Calculated properties

Crystal  System  Method  Remark  Energy barrier for polarization reversal [meV per formula unit]
Y,F-codoped polar orthorhombic HfO2 (Pca2₁) with Y on 12.5% of cation sites and F on 6.25% of anion sites  stress-free, one SQS (Hf28Y4O60F4), homogeneous switching, polar layers become spacers and spacers become polar  GGA-PBEsol  not checked against measurements; another path to the same state is lower  111.0